Simulation summary

crystal, symmetry, system, method, remark, result
reaction CHNH2* → CNH2* + H* on Si-terminated ZrSi2(021) (axes c < a < b), -, -, harmonic transition-state theory on RPBE//rev-vdW-DF2, -, "log10 k_f(200 °C) in s⁻¹ 3.0; log10 k_f(300 °C) in s⁻¹ 4.8; log10 k_f(400 °C) in s⁻¹ 6.0; log10 of the reverse rate coefficient in s⁻¹ per surface site at 300 °C, for unit coverages of the reacting species 7.2"
gas-phase reaction Hacac → CH3CCC(CH3)O + H2O, -, Hacac: acetylacetone (enol), transition-state theory on ωB97M-V//PBE0-D3(BJ) with Lindemann falloff, this method missed its lab check on main-group rates, log10(k/s⁻¹) at 300 °C and 100 Pa N2 -19.5
Au, Fm-3m, bound vacancy–hydrogen pair, PBEsol on rescaled r²SCAN geometries, not checked against measurements, log10 of the vacancy concentration per host atom required to trap 50% of the H at 100 °C -5.0; log10 of the vacancy concentration per host atom required to trap 50% of the H at 400 °C -2.8; log10 of the vacancy concentration per host atom required to trap 50% of the H at 800 °C -1.7
a-In–Ga–Zn–O with cation ratio In:Ga:Zn = 1:2:1, -, "O atom (bonded to 1 In and 2 Ga; 3.09 Å from the defect) at an O vacancy (charge 0; the missing O was bonded to 2 Ga and 1 Zn; nearest metals Ga at 1.5 Å, Ga at 1.6 Å, Zn at 2.1 Å, Zn at 3.4 Å and Ga at 3.5 Å)", LAK on r²SCAN geometries, such values missed their lab check; a learned potential made the glass, ¹⁷O quadrupolar coupling constant C_Q 4.99 MHz
Ru(acac)2(CO)2 adsorbed on Ru(10-15), -, acac: acetylacetonate, rev-vdW-DF2, "this method missed its lab check; some starts fell apart, so it may be short-lived", binding energy to the surface (negative if bound) -3.37 eV; formation energy w.r.t. Ru(s) + CH4(g) + H2O(g) + H2(g) 11.04 eV
dissociation of adsorbed NHN into adsorbed N2 and H on Mo(110), -, -, r²SCAN+rVV10//rev-vdW-DF2, not checked against measurements, ΔE_r (each adsorbed species calculated separately) -0.46 eV
amorphous Si3N4 surface with 4.3 NH2 nm⁻² and 4.3 NH nm⁻², -, "reaction [C2H3O2]* + Mo(PhEt)2 → [C2H3O2]Mo(PhEt)* + PhEt (Mo(PhEt)2 = bis(ethylbenzene)molybdenum) at a full inhibitor layer of acetic acid (bound by AcOH + NH2* → C2H3O2* + NH3; 4.3 per nm²), less one molecule per cell,, 1.16 nm² slab cell, gas phase at 10 Pa", transition-state theory on HSE06-D3(BJ)//r²SCAN+rVV10, "not checked against measurements; from a constrained structure, not a true saddle; its edge-sharing tetrahedra may be unusually reactive; one patch of a glass that a learned potential made; the constraint may raise the top; the slab has a lower form; with estimated vibrations", "log10(r_net / s⁻¹) per site at 150 °C, competing reactions neglected -16.1; log10(r_net / s⁻¹) per site at 250 °C, competing reactions neglected -13.6; log10(r_net / s⁻¹) per site at 350 °C, competing reactions neglected -11.9"
methyl-functionalized amorphous SiO2 (model of SiOCH) with 2.8 Si-CH3/nm² and 1.4 OH/nm², -, "reaction OH* + PhSH → SPh* + H2O (PhSH = benzenethiol), 1.45 nm² slab cell, gas phase at 10 Pa", transition-state theory on ωB97M-V//r²SCAN+rVV10, r2SCAN+rVV10 missed its lab check on sticking probabilities; one patch of a glass that a learned potential made; the slab may have a lower form, "log10(r_net / s⁻¹) per site at 150 °C, competing reactions neglected -14.6; log10(r_net / s⁻¹) per site at 250 °C, competing reactions neglected -12.0; log10(r_net / s⁻¹) per site at 350 °C, competing reactions neglected -10.3; log10(r_net / s⁻¹) per site at 450 °C, competing reactions neglected -9.0"
reduced-density amorphous InGaZnO4 (ρ = 5.53 g cm⁻³), -, "Zn atom (bonded to 4 O at 1.88 to 2.11 Å), pristine, quenched model 5", r²SCAN with semicore states, such values missed their lab check; a learned potential made the glass, electric quadrupole interaction constant C_Q(⁶⁷Zn) -29.4 MHz
non-crystalline In-Ga oxide of metal composition In:Ga = 3:1, -, "O atom (bonded to 4 In; 3.35 Å from the defect) at an O vacancy (charge +2; the missing O was bonded to 3 In and 1 Ga; nearest metals In at 2.2 Å, Ga at 2.3 Å, In at 2.3 Å, In at 2.8 Å and Ga at 3.1 Å)", LAK on r²SCAN geometries, "such values missed their lab check; a learned potential made the glass; the sign means little, as η is near 1", ¹⁷O quadrupolar coupling constant C_Q 1.04 MHz
"free-standing α-Ga2O3(11-20) slab (corundum, R-3c) with 3 cation layers", -, "Miller indices referred to a 5.0 × 5.0 × 13.4 Å cell, clean surface", HSE06 on r²SCAN+rVV10 geometries, not checked against measurements; it may have no barrier to the lower form; only metastable; the k-mesh can miss a band edge, E_vac − E_CBM(bulk) averaged over both faces 4.78 eV
Al(C2H5)Cl2* → AlCl2* + C2H5* on Al-terminated γ-TiAl(110), -, -, r²SCAN+rVV10//rev-vdW-DF2, this method puts whole depositions too far uphill; the slab's lower magnetic state isn't used, ΔE_r (each adsorbed species calculated separately) 0.35 eV
a-In–Ga–Zn–O with cation ratio In:Ga:Zn = 4:1:1, -, "O atom (of a hydroxyl; neighbours In at 2.17 Å (which has 5 O), In at 2.24 Å (6 O), In at 2.33 Å (6 O); H at 0.977 Å; 0.98 Å from the defect) at interstitial H (charge +1; as a hydroxyl; nearest metals In at 2.5 Å, In at 2.6 Å, In at 2.8 Å, Ga at 3.1 Å and In at 3.1 Å)", r²SCAN with a full core hole, such values missed their lab check; a learned potential made the glass, chemical shift of the O K absorption edge onset vs. the same atom with the defect absent 2.19 eV; O K-edge XAS spectral centroid relative to that of the same atom in the absence of the defect 0.75 eV
cleavage of the Ge–Ge bond in the Ge cluster model Ge(GeH3)2F-GeH3 by aqueous HF2⁻, -, "plus 3 explicit H2O, etchant conc. 1 M, proceeding associatively", PBE0-D3(BJ)/SMD//B3LYP-D4, this method missed its lab check, "G_rel of the reactant complex (RC) at 25 °C, with the infinitely separated reactants set to zero 30.1 kJ/mol; free energy of intermediate 1 (adduct) at 25 °C with respect to the separated reactants 36.6 kJ/mol; ΔG of the second intermediate vs. separated reactants (bond broken, new group bound to the center, 25 °C) 136.4 kJ/mol; free energy of the product complex with respect to the isolated reactants at 25 °C 31.8 kJ/mol"
Al3Sc, Pm-3m, Sc on Al's site, RPBE + defect scattering theory, not checked against measurements, specific residual resistivity (dilute limit) 15.5 μΩ cm per at.%
Cl_O defect in a-In-Ga-Zn-O with a cation ratio of In:Ga:Zn = 1:4:1, -, "O site with initial bond lengths O–Zn 1.96 and 1.98 Å, O–Ga 2.02 Å, O–In 2.17 Å, Fermi level at the CBM, chemical potentials from ½Cl2 and ½O2", HISS, a learned potential made the glass; not checked against measurements; one site in one model, formation energy at charge +1 2.94 eV; formation energy at charge -1 3.37 eV
Re2Al, I4/mmm, "jump of one host Re atom into a neighboring Re vacancy, 2.62 Å jump with fractional vector -0.5, 0.5, -0.16", DFT-r2SCAN, not checked against measurements; not relaxed in its magnetic state, migration barrier 2.21 eV
CH3N(CH3)CHO adsorbed on Cu(111), -, -, optB88-vdW//rev-vdW-DF2, the same calculation in rev-vdW-DF2 missed its lab check on binding energies, "ΔG_ads (harmonic approximation, 200 °C, 10 Pa) 0.51 eV; ΔG_ads (harmonic approximation, 300 °C, 10 Pa) 0.75 eV; ΔG_ads (harmonic approximation, 400 °C, 10 Pa) 1.00 eV"
the gas-phase addition CrO2Cl2 + HCl → CrO(OH)Cl3, -, -, r²SCAN-D4 on a saddle from the learned potential OrbMol-v2, not checked against measurements; DFT didn't confirm this saddle, saddle-point electronic energy on the singlet PES relative to the reactant asymptote 93.9 kJ/mol
"amorphous silicon nitride with 20 at.% incorporated H (SiN:H, simulated as Si44N62H26)", -, "reaction Si-H + H2O → Si-OH + H2 of one molecule with one Si-H bond, at one 1.48 Å bond picked as typical, with the attacked Si bonded to H at 1.48, N at 1.73, N at 1.74 and N at 1.81 Å, and the leaving H to 1 Si, in the product", r²SCAN+rVV10, the glass is a bond-switching model, net Bader charge of the silicon atom under attack 3.11 e; net Bader charge on the reacting molecule's O -1.45 e
clean TiN(100) surface, -, "C atom (in C3H7Cl2Si; bonded to 3 H and C) of reacted Si(nPr)Cl3 (split into C3H7Cl2Si (on Ti) and Cl (on Ti)), θ = 0.86 nm⁻²", PBEsol ΔSCF on r²SCAN+rVV10 geometries, not checked against measurements; other products may be lower, "core-level C 1s binding-energy shift (relative to C bonded to 3 H and C in gaseous Si(nPr)Cl3, after adding the adsorbate-free surface's work function) -2.71 eV"
a single Cu adatom on Rh(111) with a quarter monolayer of S, -, -, RPBE, not checked against measurements; the added element's arrangement is assumed, adatom migration barrier for hopping in the most favourable direction 0.215 eV
In2O3 in the amorphous phase, -, "O atom (bonded to 3 In; 2.69 Å from the defect) at interstitial H (charge -1; as H on metal; nearest metals In at 1.9 Å, In at 1.9 Å, In at 2.7 Å, In at 2.7 Å and In at 3.4 Å)", HSE06 on r²SCAN geometries, such values missed their lab check; a learned potential made the glass; usually not the lowest form at this charge; includes a lasting rearrangement of the glass, ¹⁷O quadrupolar coupling constant C_Q 5.50 MHz
"Mo native oxide, modeled as a-MoO3 with 4.1 OH/nm²", -, "reaction Ru(tmm)(CO)3 → Ru(tmm)(CO)2* + CO (Ru(tmm)(CO)3 = tricarbonyl(trimethylenemethane)ruthenium) at a full inhibitor layer of acetic acid (bound by AcOH + OH* → C2H3O2* + H2O; 4.1 per nm²), less one molecule per cell,, 1.46 nm² slab cell, gas phase at 10 Pa", transition-state theory on r²SCAN+rVV10, "not checked against measurements; a structure isn't fully relaxed; from a constrained structure, not a true saddle; one patch of a glass that a learned potential made; the reference layer relaxed to a lower form; the separated products may be too high; with estimated vibrations", "log10(r_net / s⁻¹) per site at 150 °C, competing reactions neglected -15.1; log10(r_net / s⁻¹) per site at 250 °C, competing reactions neglected -12.2; log10(r_net / s⁻¹) per site at 350 °C, competing reactions neglected -10.3"